First-principles data

Q: What does HSE06 give for the neutral point defect V(C) (next to 3 Nb and 3 W) in Nb2WAlC2 (P63mc) (48-atom simulation cell)?
A: The D(E) averaged from about 0.4 eV below to about 0.4 eV above EF is 0.290 states/eV per atom.

Q: What does r²SCAN give for the point defect Au(Rh) (site 1 of 3) in La2Rh5B4 (Fmmm) (1 in every 15 substituted)?
A: The D(E) averaged from about 0.4 eV below to about 0.4 eV above EF is 0.376 states/eV per atom.

Task: estimate the HSE12s result for Au2Al (Fmmm).
Answer: D(E) averaged from about 0.4 eV below to about 0.4 eV above EF 0.203 states/eV per atom

Q: What does LDA give for BaAu4Bi (F-43m)?
A: The D(E) averaged from about 0.4 eV below to about 0.4 eV above EF is 0.338 states/eV per atom.

Q: What does HSE03 give for ordered RuGe0.5Sn0.5 (P4/mmm)?
A: The D(E) averaged from about 0.4 eV below to about 0.4 eV above EF is 0.194 states/eV per atom.

Task: estimate the r²SCAN result for Ca2MnGe2 (C2/m).
Answer: D(E) averaged from about 0.4 eV below to about 0.4 eV above EF 0.384 states/eV per atom and largest local spin magnetic moment μ_spin 3.991 Bohr magnetons

Q: What does HSE06 give for the point defect Ca(Mg) in SrMgTiPt2 (I-4m2) (1 in every 5 substituted)?
A: The D(E) averaged from about 0.4 eV below to about 0.4 eV above EF is 0.616 states/eV per atom.

Task: estimate the r2SCAN+SOC result for a neutral N interstitial in LaRuPd2Al4 (R-3m) (32-atom cell).
Answer: D(E) averaged from about 0.4 eV below to about 0.4 eV above EF 0.350 states/eV per atom

Q: What does HISS give for the neutral point defect Vac(V) in ordered Hf0.5Ti0.5V4Si3 (C2) (32-atom simulation cell)?
A: The D(E) averaged from about 0.4 eV below to about 0.4 eV above EF is 0.462 states/eV per atom.

Q: What does HSEsol give for IrSn2 (Fm-3m)?
A: The D(E) averaged from about 0.4 eV below to about 0.4 eV above EF is 0.343 states/eV per atom.

Task: estimate the r2SCAN+rVV10+SOC result for the neutral point defect V(W) in ordered W0.5Mo0.5Rh (Pmm2) (32-atom simulation cell).
Answer: D(E) averaged from about 0.4 eV below to about 0.4 eV above EF 0.813 states/eV per atom

Q: What does SG4 give for the neutral point defect V(Sn) (site 1 of 2) in La9Co2Sn3 (P-3m1) (28-atom simulation cell)?
A: The D(E) averaged from about 0.4 eV below to about 0.4 eV above EF is 1.075 states/eV per atom.

Task: estimate the PBEsol result for Ta2RuCN2 (Pm).
Answer: D(E) averaged from about 0.4 eV below to about 0.4 eV above EF 0.478 states/eV per atom

Task: estimate the PBEsol result for Ta2Nb4MoC7 (R-3m).
Answer: D(E) averaged from about 0.4 eV below to about 0.4 eV above EF 0.385 states/eV per atom

Task: estimate the vdW-DF3-opt2 result for Sn substituting for Si in B20 NiSi (P213) (25% Sn).
Answer: D(E) averaged from about 0.4 eV below to about 0.4 eV above EF 0.429 states/eV per atom

Q: What does PBEsol give for VGa2 (Fddd)?
A: The D(E) averaged from about 0.4 eV below to about 0.4 eV above EF is 0.790 states/eV per atom.